DFT results

monoclinic hafnia, scandium–niobium defect pair (ScHf–NbHf), charge +1, spin 1/2, about C1 symmetry, nucleus: O with 2 Hf at 2.15 to 2.23 Å and 1 Sc at 2.19 Å, with the most spin by HSE06 => p-orbital spin population in the atom's PAW sphere 0.653 electrons